First-principles data

* DyFeTeO6 in P-31c: r2SCAN+U m_e* 20.00 m_0
* C15H18N2O2S in P-1: r2SCAN+rVV10 m_e* 21.00 m_0
* FePO4 in P6422: r2SCAN+U m_e* 17.00 m_0
* scheelite LuNbO4: r²SCAN m_e* 3.10 m_0
* InNbTeO5(TeO3) in Pca21: r²SCAN m_e* 1.00 m_0
* CaSn3(P2O7)2 in P2_1/c: r²SCAN m_e* 2.70 m_0
* HgCd2O3 in R-3m: r²SCAN m_e* 0.20 m_0
* Rb2BaAs2O6 in C2/m: r²SCAN m_e* 1.00 m_0
* SrZnF6 in P-1: r²SCAN m_e* 2.80 m_0
* ordered Sr0.5Ca0.5InBr3 in R3: r2SCAN+rVV10 m_e* 1.30 m_0
* C7H8CuIN2O in P-1: r2SCAN+rVV10 m_e* 3.30 m_0
* KScIn2Cl6 in R-3: r2SCAN+rVV10 m_e* 4.40 m_0
* MgSnAsP in I2_12_12_1: r2SCAN+rVV10 m_e* 0.14 m_0
* Rb3Np2PuSe6 in C2/m: r2SCAN+rVV10 m_e* 12.00 m_0
* Li6MgH8 in Fm-3m: r²SCAN m_e* 0.71 m_0
* C28H34N8O4Se2 in P-1: r2SCAN+rVV10 m_e* 12.00 m_0
* FrAsSe3 in P2_1: r2SCAN+rVV10 m_e* 0.79 m_0
* SrLa2O4 in Pnma: r²SCAN m_e* 1.30 m_0
* C8H8Cl2CuNO2 in P-1: r2SCAN+rVV10 m_e* 3.90 m_0
* K2CdNpSe4 in P2/m: r2SCAN+rVV10 m_e* 14.00 m_0
* Mn3PS8 in R-3m: r2SCAN+rVV10 m_e* 0.92 m_0
* La2AcO4Br in P4/mmm: r²SCAN m_e* 0.56 m_0
* NaYCd2O4 in I4/mmm: r²SCAN m_e* 0.23 m_0
* Ba2PmUO6 in Fm-3m: r2SCAN+U m_e* 3.00 m_0